Simulation summary

| compound | space group | system | functional | mean atomic volume [Å³ per atom] |
|---|---|---|---|---|
| NbW | Pm-3m | - | DFT-r2SCAN | 16.8 |
| Ca2BiNbO6 | Amm2 | - | AM05 | 21.2 |
| ordered PdGe0.5Si0.5 | P4/mmm | at a pressure of 8 GPa | DFT-PBE | 14.5 |
| PbSi3C4 | P3m1 | -0.75% axial strain in the [11-20] direction | DFT-PBEsol | 12.0 |